Computed values

[r²SCAN] melt-quenched amorphous InGaZnO4 (quench rate 3 K/ps), O atom (bonded to 1 In, 2 Ga and 1 Zn; 3.33 Å from the defect) at interstitial H (charge -1; as a hydroxyl; nearest metals Ga at 2.4 Å, In at 2.5 Å, In at 2.8 Å, In at 3.2 Å and Zn at 3.3 Å) (remark: such values missed their lab check; a learned potential made the glass; it may ionize in a larger cell; metals trap two of the electrons, and in HSE06 such forms are almost never as stable as charge +1; includes a lasting rearrangement of the glass): oxygen-17 quadrupolar coupling C_Q = -1.43 MHz, electric-field-gradient (EFG) asymmetry η = 0.62